Calculated properties

Measurements on unstrained LaAlO3 (amorphous) find a band gap of 5.6 eV. cubic LaAlO3 (-3% uniaxial strain along [111]) was studied in LDA, where its calculated energy gap equals 3.34 eV.
Cd4S3Se (space group P-43m, No. 215) (+2% uniaxial strain along [110]) was studied in PBE, where its CBM effective mass equals 0.10 mₑ.